| crystal | space group | system | theory | remark | result |
|---|---|---|---|---|---|
| (010) monoclinic KO₃Cl surface | - | d_slab = 11.2 Å | r2SCAN | - | mean nearest-neighbour distance 1.732 Å; separation of the film's two opposite outermost atomic planes 10.61 Å; minimum nearest-neighbour distance 1.474 Å |
| (110) B1 ScN surface | - | d_slab = 11.2 Å | PBE | - | mean nearest-neighbour distance 2.174 Å; separation of the film's two opposite outermost atomic planes 9.389 Å; minimum nearest-neighbour distance 2.118 Å |
| (110) thortveitite-type Sc₂Si₂O₇ surface | - | d_slab = 10.2 Å | PBEsol | - | mean nearest-neighbour distance 1.718 Å; separation of the film's two opposite outermost atomic planes 9.273 Å; minimum nearest-neighbour distance 1.626 Å |
| (010) HfZr₂CN₂ surface | Imm2, No. 44 | d_slab = 6.9 Å | PBEsol | - | mean nearest-neighbour distance 2.224 Å; separation of the film's two opposite outermost atomic planes 4.664 Å; minimum nearest-neighbour distance 2.144 Å |
| GaP | - | slab cut parallel to the (112̄0) plane, thickness ≈ 8 Å, Sb substituted for the outermost P | PBE | - | mean nearest-neighbour distance 2.428 Å; vertical distance between the top and bottom atoms 7.042 Å; distance from a substituted site to the nearest host atom in the film 2.614 Å |
| (112̄0) CrMoCN surface | P6̄m2, No. 187 | d_slab = 4.2 Å | PBEsol | doubtful | mean nearest-neighbour distance 1.944 Å; separation of the film's two opposite outermost atomic planes 2.653 Å; minimum nearest-neighbour distance 1.853 Å |
| (010) Nb₂SnS surface | Imm2, No. 44 | d_slab = 7.1 Å | PBEsol | - | mean nearest-neighbour distance 2.547 Å; separation of the film's two opposite outermost atomic planes 5.990 Å; minimum nearest-neighbour distance 2.414 Å |
| HfZrS3Te | Cm | sheet, 2 layers | PBE+D3(BJ) | - | mean nearest-neighbour distance 2.589 Å; vertical distance between the top and bottom atoms 9.532 Å; avg. interlayer spacing 6.169 Å |
| InSe | Pnnm | (010) surface, 5.5 Å film | PBEsol | - | mean nearest-neighbour distance 2.750 Å; separation of the film's two opposite outermost atomic planes 3.054 Å; minimum nearest-neighbour distance 2.750 Å |
| GeTe₃S | Cm, No. 8 | ultrathin sheet, 1-layer slab | rev-vdW-DF2 | - | mean nearest-neighbour distance 2.709 Å; vertical distance between the top and bottom atoms 9.057 Å; lattice parameter a 4.027 Å; lattice parameter b 12.62 Å |
| (112̄0) MnB₂ surface | P6/mmm, No. 191 | d_slab = 7.5 Å | PBE | not the ground state | mean nearest-neighbour distance 1.876 Å; separation of the film's two opposite outermost atomic planes 6.041 Å; minimum nearest-neighbour distance 1.654 Å |
| (101̄0) NiPt surface | R3̄m, No. 166 | d_slab = 5.4 Å | PBEsol | - | mean nearest-neighbour distance 2.498 Å; separation of the film's two opposite outermost atomic planes 4.570 Å; minimum nearest-neighbour distance 2.426 Å |
| Al₂SeS | R3m, No. 160 | ultrathin sheet, 2-layer-thick film | PBE+D3(BJ) | - | mean nearest-neighbour distance 2.385 Å; vertical distance between the top and bottom atoms 12.83 Å; avg. interlayer spacing 8.006 Å |
| Hf2PtNiGe2 | R3m | (11-20) surface, 8.4 Å film | PBEsol | - | mean nearest-neighbour distance 2.474 Å; separation of the film's two opposite outermost atomic planes 6.420 Å; minimum nearest-neighbour distance 2.394 Å |
| PtPd2Hg | C2/m | (010) surface, 5.8 Å film | PBE | - | mean nearest-neighbour distance 2.730 Å; separation of the film's two opposite outermost atomic planes 4.650 Å; minimum nearest-neighbour distance 2.694 Å |
| (010) Al₅InN₆ surface | C2/m, No. 12 | d_slab = 8.9 Å | PBEsol | - | mean nearest-neighbour distance 1.964 Å; separation of the film's two opposite outermost atomic planes 7.484 Å; minimum nearest-neighbour distance 1.933 Å |